We ran PBEsol+DMFT on La2Ni2SiP in P-6m2, No. 187 and found that its maximum long-time d-shell magnetic moment in the paramagnetic phase is 0.064 μB, its instantaneous d-shell moment (maximum over sites) is 1.011 μB and its quasiparticle mass enhancement factor m*/mb is 1.172.